PBE predicts that a neutral Cu interstitial in LaYTa2O8 (C2) (24-atom cell) has a calculated max. energy gap near EF of 1.722 eV and a calculated energy of the lowest unoccupied state relative to the highest occupied state of 0.053 eV. r²SCAN gives NaYF4 (R-3m) a calculated Eg^dir of 7.886 eV. PBE predicts that ordered Al0.75In0.25N (Pm-3m) (remark: doubtful: it includes the strain energy of another functional's geometry) has an enthalpy of formation of -0.76 eV atom⁻¹. LDA predicts that SnGe2SeTe2 (P3m1) has a C33 of 56.95 GPa, a C44 of 39.81 GPa, a Poisson's ratio νH in the Hill approximation of 0.220, a speed of sound (longitudinal, polycrystalline) of 3.721 km s⁻¹, a shear sound speed (polycrystalline) of 2.230 km s⁻¹ and a Debye temperature ΘD from the average sound velocity of 247.9 K. LDA gives substitutional In on the Si site (In_Si) (4-fold site) in ordered Ge1.5Si1.5N4 (Imm2) (1 out of 6) (remark: doubtful) a net spin magnetisation per cell of 0.000 μ_B and a maximum atom-resolved spin moment of 0.000 μ_B. PET-OMat-S (machine-learned potential) gives Fe2P-type Pt2Ge an atomic volume of 15.9 Å³ per atom. PBEsol gives 4H-carborundum (+1% biaxial strain in the (0001) plane) a lattice parameter a of 3.110 angstrom and a c of 10.08 angstrom. As measured, unstrained SiC (4H, P63mc) has a = 3.08 Å (may contain about 1 at% Al, X-ray diffraction). PBE predicts that TiGeSi (001) (C2/c) (thickness t = 4.4 Å) has an average nearest-neighbor distance ⟨dNN⟩ of 2.528 angstrom, a slab thickness between the outermost nuclei of 2.451 angstrom and a smallest interatomic separation of 2.413 angstrom. PBE gives RhCo (11-20) (R-3m) (thickness t = 5.2 Å) a magnetic moment of 1.40 μB/atom. PBE predicts that the (010) surface of orthorhombic MgSiN2 (Pna21) (9.7 Å film) has a CBM depth below vacuum of 2.59 eV. HSE06@PBE gives GeAsSe (Pnna) a calculated Eg^dir of 2.438 eV. PBE predicts that FePbGeTaO6 (F-43m) (remark: doubtful: the cell and its end members may not have kept one structure) has an alloy formation enthalpy from the Fm-3m parent compounds FePb2TaO6 and FeGe2TaO6 of 48.66 meV atom⁻¹.